{"formula": "hexagonal rhodium tin boride (Rh6Sn4B)", "sg": "P63/mmc, no. 194", "case": "relaxed using the r2SCAN functional", "xc": "LAK + Boltzmann transport with a constant mean free path", "remark": "the same calculation in r2SCAN missed its lab check; a component's sign depends on the scattering that is assumed; so anisotropic that a polycrystal's value can lie far from the mean", "ordinary R_H (B ∥ a, B → 0, 295 K) [×10⁻¹⁰ m³/C]": 8.96, "ordinary weak-field Hall coefficient at 295 K with the field along the c axis (negative for electron-like carriers) [×10⁻¹⁰ m³/C]": 1.44, "directional mean of the ordinary Hall coefficient for ω_cτ ≪ 1 at 295 K (R_H < 0 for electrons) [×10⁻¹⁰ m³/C]": 6.45}
{"formula": "Ba2PdP3", "sg": "P21/c", "case": "r2SCAN structure, axes a < b < c", "xc": "LAK + Boltzmann transport with a constant mean free path", "remark": "the same calculation in r2SCAN missed its lab check; without dispersion, so weakly bound layers or chains may lie too far apart; a component's sign depends on the scattering that is assumed; so anisotropic that a polycrystal's value can lie far from the mean", "directional mean of the ordinary Hall coefficient for ω_cτ ≪ 1 at 295 K (R_H < 0 for electrons) [×10⁻¹⁰ m³/C]": 1.61}